DFT results

1. free-standing (011)-oriented film of polar orthorhombic HfO2 (Pmn21, 5 cation layers thick), indexed on a 3.4 × 5.1 × 3.8 Å cell, with 1 × (F⁻ added on the positive face and O replaced by F on the negative face) per 43 Å² cell: r2SCAN+rVV10 (remark: not checked against measurements; includes the effect of the field from its faces' net charge; it may have no barrier to the lower form; only metastable) excess energy per surface area (mean of both faces, relative to the crystal and free HF and H2O at 0 K) 1.069 J/m², energy relative to the bulk monoclinic (P21/c) phase and free HF and H2O at 0 K 399.9 meV per cation, energy above the lowest structure found for this film 28 meV per cation